Computed values

According to r2SCAN meta-GGA, tetragonal Cd1 Pb1 Se2 in I-42d, no. 122 has a hole eff. mass (directional harmonic avg.) of 1.033 m_e.
According to LDA+U, RTP (RbTiPO₅) (under 10 GPa pressure) (remark: doubtful) has a hole eff. mass (directional harmonic avg.) of 1.816 m_e.